DFT results

Task: estimate the SCAN+rVV10 result for tetragonal CaLaSe₂ in P4/mmm.
Answer: calculated electronic band gap 0.0 eV

Task: estimate the rMS-RPBEl result for orthorhombic MgCN₂ in Pnma (pressure: 3 GPa).
Answer: atomic volume 11 Å³ per atom

Q: What does r2SCAN+D3(BJ) give for InGaSSe in Cm?
A: The calculated electronic band gap is 1.6 eV.

Task: estimate the PBE0-1/3 result for rhombohedral SrCO₃ in R3m (uniaxial strain ε = +1.5% along [0001]).
Answer: calculated electronic band gap 7.8 eV

Task: estimate the DFT (PBEsol) result for NaLiSn2Br6 in R3 (on the lattice of NaLiSn2Cl6) (remark: without LO-TO splitting).
Answer: top zone-centre optical mode 301 cm^-1

Q: What does DFT-LDA give for AlGaSe4 in P1?
A: The frequency of the highest optical mode at Γ in the computed cell is 425.9 cm^-1 and the formation energy referenced to the P1̄ phases of GaSe₂ and AlSe₂ is 1.266 meV per atom.

Task: estimate the HISS+SOC result for Zn2SnSiSbAs3 in P1 (remark: doubtful).
Answer: average electron effective mass 0.17 m₀

Q: What does r2SCAN meta-GGA give for kesterite-type Cu₂ZnGeTe₄ (ε = +2% along [100], all other strain components zero)?
A: The lowest zone-center optical phonon frequency (negative if imaginary) is 57.34 cm^-1.